Compound, Method, Remark, Result
substitutional Bi on the Sn site in freestanding 1T-SnS2 monolayer, r2SCAN+rVV10, "a lower bound, as the guest's own compounds aren't counted; not checked against measurements", "formation energy when neutral (Sn-rich, with Bi from solid Bi) 1.57 eV; formation energy when neutral (S-rich, with Bi from solid Bi) 0.19 eV"
reaction cyclo[C(C(C)(CH2))CHCC(C)CHCH]* → CH2C(C)C(CHC)CHCHCC* on Ru(10-11), RPBE//rev-vdW-DF2, -, activation barrier from the adsorbed reactant 0.49 eV